DFT results

Q: What does r2SCAN give for Sr2Ag12Al5 (space group R-3m)?
A: The optical absorption per unit volume of a small spherical particle in water between 400 and 700 nm is 21 μm²/μm³ and the optical absorption per unit volume of a small spherical particle in water between 700 and 1350 nm is 2.8 μm²/μm³.

Q: What does r2SCAN give for the Fe-Pt-Au compound FePt2Au (space group R-3m)?
A: The optical absorption per unit volume of a small spherical particle in water between 400 and 700 nm is 17 μm²/μm³ and the optical absorption per unit volume of a small spherical particle in water between 700 and 1350 nm is 3.1 μm²/μm³.

Task: estimate the r2SCAN+rVV10 result for YLaTeS (space group R3m).
Answer: optical absorption per unit volume of a small spherical particle in water between 400 and 700 nm 22 μm²/μm³ and optical absorption per unit volume of a small spherical particle in water between 700 and 1350 nm 7.8 μm²/μm³

Q: What does r2SCAN give for HfZr2Ni2AuZn3 (space group Amm2)?
A: The optical absorption per unit volume of a small spherical particle in water between 400 and 700 nm is 13 μm²/μm³ and the optical absorption per unit volume of a small spherical particle in water between 700 and 1350 nm is 5.2 μm²/μm³.

Q: What does r2SCAN give for CaLaPdSi3 (space group Fmmm)?
A: The optical absorption per unit volume of a small spherical particle in water between 400 and 700 nm is 13 μm²/μm³ and the optical absorption per unit volume of a small spherical particle in water between 700 and 1350 nm is 5.6 μm²/μm³.

Task: estimate the r2SCAN result for LaIrAl4Si2 (space group P4/mmm).
Answer: optical absorption per unit volume of a small spherical particle in water between 400 and 700 nm 13 μm²/μm³ and optical absorption per unit volume of a small spherical particle in water between 700 and 1350 nm 4.9 μm²/μm³

Q: What does r2SCAN give for the Ag-Zn-In compound Ag9ZnIn2 (space group P4/mmm)?
A: The optical absorption per unit volume of a small spherical particle in water between 400 and 700 nm is 22 μm²/μm³ and the optical absorption per unit volume of a small spherical particle in water between 700 and 1350 nm is 1.6 μm²/μm³.

Task: estimate the r2SCAN result for strontium palladium germanide (SrPd2Ge2) (space group I4/mmm).
Answer: optical absorption per unit volume of a small spherical particle in water between 400 and 700 nm 28 μm²/μm³ and optical absorption per unit volume of a small spherical particle in water between 700 and 1350 nm 8.5 μm²/μm³